{"formula": "FE Hf0.5Zr0.5O2(111) (Pca2_1) between (111)-oriented platinum plates with no voltage across them", "case": "6 cation planes thick, ordered alloy, fcc Pt strained to fit the film, abrupt single-domain model, polarization counted from cubic fluorite, with 1/2 H added for each outermost cation at its top interface, polarized toward the top interface", "xc": "HSE06 band edges on the r2SCAN+rVV10 line-up", "remark": "this method missed its lab check; an electrode reconstructed", "Φn (P pointing away from the interface) [eV]": 2.81, "n-type SBH (polarization into the interface) [eV]": 2.58, "EF − EV at the interface that the polarisation points away from [eV]": 2.93, "hole injection barrier at the electrode to which the polarization points [eV]": 3.17}
{"formula": "short-circuited Pt(001)/BaTiO3(001)/Pt(001) capacitor with a tetragonal P4mm film", "case": "17 cation planes thick, ending in BaO, fcc Pt strained to fit the film, abrupt single-domain model, with Pb in place of all the outermost cations at its top interface, polarized away from the top interface", "xc": "LDA on r2SCAN+rVV10 geometries", "remark": "the same calculation in HSE06 missed its lab check", "Φn (P pointing away from the interface) [eV]": 0.64, "n-type SBH (polarization into the interface) [eV]": 0.85, "EF − EV at the interface that the polarisation points away from [eV]": 1.15, "hole injection barrier at the electrode to which the polarization points [eV]": 0.93}
{"formula": "(001)-oriented tetragonal P4mm BaTiO3 sandwiched between a SrO-terminated SrRuO3(001) bottom electrode and a SrO-terminated SrMoO3(001) top electrode, electrodes shorted", "case": "17 cation planes thick, ending in TiO2, cubic perovskite SrRuO3 and cubic perovskite SrMoO3 strained to fit the film, abrupt single-domain model, polarized away from the top interface", "xc": "spin-polarized r2SCAN+rVV10 on geometries relaxed without spin", "remark": "the same calculation in HSE06 missed its lab check; sensitive to the k-mesh; sensitive to spin; a band edge is near the Fermi level in r2SCAN+rVV10, so carriers may spill into the film", "Φn (P pointing away from the interface) [eV]": 0.27, "n-type SBH (polarization into the interface) [eV]": 0.00, "EF − EV at the interface that the polarisation points away from [eV]": 1.95, "hole injection barrier at the electrode to which the polarization points [eV]": 2.22}
{"formula": "FE Hf0.5Zr0.5O2(111) (Pca2_1) between (111)-oriented rhodium plates with no voltage across them", "case": "6 cation planes thick, ordered alloy, fcc Rh strained to fit the film, abrupt single-domain model, polarization counted from cubic fluorite, with 1/2 O removed for each outermost cation at its top interface, polarized toward the top interface", "xc": "RPBE on r2SCAN+rVV10 geometries", "remark": "the same calculation in HSE06 missed its lab check", "Φn (P pointing away from the interface) [eV]": 1.80, "n-type SBH (polarization into the interface) [eV]": 1.69, "EF − EV at the interface that the polarisation points away from [eV]": 2.34, "hole injection barrier at the electrode to which the polarization points [eV]": 2.45}
{"formula": "short-circuited W(110)/Hf0.5Zr0.5O2(001)/W(110) capacitor with a polar Pca2_1 film", "case": "8 cation planes thick, ordered alloy, bcc W strained to fit the film, abrupt single-domain model, polarization counted from cubic fluorite, with Pt in place of the metal of the electrode's first plane at its top interface, polarized toward the top interface", "xc": "PBEsol with a finer k-mesh on r2SCAN+rVV10 geometries", "remark": "the same calculation in HSE06 missed its lab check; an electrode reconstructed", "Φn (P pointing away from the interface) [eV]": 1.48, "n-type SBH (polarization into the interface) [eV]": 2.79, "EF − EV at the interface that the polarisation points away from [eV]": 2.62, "hole injection barrier at the electrode to which the polarization points [eV]": 1.31}
{"formula": "wurtzite Ga0.67Sc0.33N(0001) film sandwiched between two Pd(111) electrodes under short-circuit boundary conditions", "case": "8 cation planes thick, ordered alloy with zigzag chains of the rarer cation, fcc Pd strained to fit the film, abrupt single-domain model", "xc": "PBEsol with a finer k-mesh on r2SCAN+rVV10 geometries", "remark": "the same calculation in HSE06 missed its lab check", "Φn (P pointing away from the interface) [eV]": 1.98, "n-type SBH (polarization into the interface) [eV]": 1.83, "EF − EV at the interface that the polarisation points away from [eV]": 1.06, "hole injection barrier at the electrode to which the polarization points [eV]": 1.21}
{"formula": "short-circuited Cr(001)/BaTiO3(001)/Cr(001) capacitor with a tetragonal P4mm film", "case": "16 cation planes thick, ending in TiO2 below and BaO above, bcc Cr strained to fit the film, abrupt single-domain model, polarized away from the top interface", "xc": "RPBE on r2SCAN+rVV10 geometries", "remark": "the same calculation in HSE06 missed its lab check; carriers spilled into the film in r2SCAN+rVV10, so barriers and fields reflect a pinned band edge, not the interface; electrons in the film probably pin an interface's barrier", "Φn (P pointing away from the interface) [eV]": -0.45, "n-type SBH (polarization into the interface) [eV]": -0.01, "EF − EV at the interface that the polarisation points away from [eV]": 2.36, "hole injection barrier at the electrode to which the polarization points [eV]": 1.92}
{"formula": "shorted thin-film capacitor of wurtzite-structured Al0.86B0.14N(0001) with N-terminated TaN(111) as top and bottom electrodes", "case": "8 cation planes thick, ordered alloy with zigzag chains of the rarer cation, rock-salt TaN strained to fit the film, single domain", "xc": "PBEsol on r2SCAN+rVV10 geometries", "remark": "the same calculation in HSE06 missed its lab check; an electrode reconstructed; an interface reacted", "Φn (P pointing away from the interface) [eV]": 2.84, "n-type SBH (polarization into the interface) [eV]": 3.44, "EF − EV at the interface that the polarisation points away from [eV]": 1.65, "hole injection barrier at the electrode to which the polarization points [eV]": 1.05}
{"formula": "a shorted capacitor of polar (Pca21) Hf0.5Zr0.5O2 (001) between RuAl(110) electrodes", "case": "8 cation planes thick, ordered alloy, CsCl-type RuAl strained to fit the film, abrupt single-domain model, polarization counted from cubic fluorite, with 1/2 O added and 1/2 H added for each outermost cation at its top interface, polarized toward the top interface", "xc": "r2SCAN+rVV10", "remark": "the same calculation in HSE06 missed its lab check", "Φn (P pointing away from the interface) [eV]": 1.63, "n-type SBH (polarization into the interface) [eV]": 1.84, "EF − EV at the interface that the polarisation points away from [eV]": 2.97, "hole injection barrier at the electrode to which the polarization points [eV]": 2.76}
{"formula": "wurtzite Al0.75Y0.25N(0001) film sandwiched between two W(110) electrodes under short-circuit boundary conditions", "case": "8 cation planes thick, ordered alloy with zigzag chains of the rarer cation, bcc W strained to fit the film, single domain", "xc": "LDA on r2SCAN+rVV10 geometries", "remark": "the same calculation in HSE06 missed its lab check; the electrode is strained by up to 5.4%; an interface reacted", "Φn (P pointing away from the interface) [eV]": 0.53, "n-type SBH (polarization into the interface) [eV]": 1.30, "EF − EV at the interface that the polarisation points away from [eV]": 2.25, "hole injection barrier at the electrode to which the polarization points [eV]": 1.49}
{"formula": "short-circuited Mo(110)/Hf0.5Zr0.5O2(001)/Mo(110) capacitor with a polar Pca2_1 film", "case": "8 cation planes thick, ordered alloy, bcc Mo strained to fit the film, abrupt single-domain model, polarization counted from cubic fluorite, with Ti in place of the metal of the electrode's first plane at its top interface, polarized toward the top interface", "xc": "r2SCAN+rVV10", "remark": "the same calculation in HSE06 missed its lab check; a band edge is near the Fermi level in r2SCAN+rVV10, so carriers may spill into the film; electrons in the film probably pin an interface's barrier", "Φn (P pointing away from the interface) [eV]": 1.45, "n-type SBH (polarization into the interface) [eV]": 0.31, "EF − EV at the interface that the polarisation points away from [eV]": 3.13, "hole injection barrier at the electrode to which the polarization points [eV]": 4.28}
{"formula": "a shorted capacitor of wurtzite Ga0.67Sc0.33N (0001) between Re(0001) electrodes", "case": "8 cation planes thick, ordered alloy with zigzag chains of the rarer cation, hcp Re strained to fit the film, single domain", "xc": "PBEsol with a finer k-mesh on r2SCAN+rVV10 geometries", "remark": "the same calculation in HSE06 missed its lab check; an interface reacted", "Φn (P pointing away from the interface) [eV]": 1.32, "n-type SBH (polarization into the interface) [eV]": 1.43, "EF − EV at the interface that the polarisation points away from [eV]": 1.68, "hole injection barrier at the electrode to which the polarization points [eV]": 1.57}
{"formula": "a shorted capacitor of tetragonal (P4mm) PbZr0.5Ti0.5O3 (001) between V(001) electrodes", "case": "16 cation planes thick, ending in (Zr,Ti)O2 below and PbO above, ordered alloy, bcc V strained to fit the film, single domain, polarized away from the top interface", "xc": "LDA on r2SCAN+rVV10 geometries", "remark": "the same calculation in HSE06 missed its lab check; the electrode is strained by up to 5.3%; an interface reacted; carriers spilled into the film in r2SCAN+rVV10, so barriers and fields reflect a pinned band edge, not the interface", "Φn (P pointing away from the interface) [eV]": 0.96, "n-type SBH (polarization into the interface) [eV]": -0.33, "EF − EV at the interface that the polarisation points away from [eV]": 1.41, "hole injection barrier at the electrode to which the polarization points [eV]": 2.70}
{"formula": "wurtzite ZnO(0001) film sandwiched between two Ag(111) electrodes under short-circuit boundary conditions", "case": "8 cation planes thick, fcc Ag strained to fit the film, abrupt single-domain model", "xc": "RPBE on r2SCAN+rVV10 geometries", "remark": "the same calculation in HSE06 missed its lab check; sensitive to the k-mesh; a band edge is near the Fermi level in r2SCAN+rVV10, so carriers may spill into the film", "Φn (P pointing away from the interface) [eV]": -0.13, "n-type SBH (polarization into the interface) [eV]": -0.44, "EF − EV at the interface that the polarisation points away from [eV]": 1.05, "hole injection barrier at the electrode to which the polarization points [eV]": 1.36}
{"formula": "a shorted capacitor of wurtzite Al0.67Sc0.33N (0001) between Pt(111) electrodes", "case": "8 cation planes thick, ordered alloy with zigzag chains of the rarer cation, fcc Pt strained to fit the film, single domain, with 1/3 O added for each outermost cation at its top interface, polarized toward the top interface", "xc": "PBEsol on r2SCAN+rVV10 geometries", "remark": "the same calculation in HSE06 missed its lab check; an interface reacted", "Φn (P pointing away from the interface) [eV]": 1.35, "n-type SBH (polarization into the interface) [eV]": 0.72, "EF − EV at the interface that the polarisation points away from [eV]": 1.21, "hole injection barrier at the electrode to which the polarization points [eV]": 1.85}
{"formula": "short-circuited V(110)/ZrO2(001)/V(110) capacitor with a polar Pca2_1 film", "case": "8 cation planes thick, bcc V strained to fit the film, abrupt single-domain model, polarization counted from cubic fluorite", "xc": "spin-polarized r2SCAN+rVV10 on geometries relaxed without spin", "remark": "the same calculation in HSE06 missed its lab check; a band edge is near the Fermi level in r2SCAN+rVV10, so carriers may spill into the film; electrons in the film probably pin an interface's barrier", "n-type SBH (polarization into the interface) [eV]": 0.27}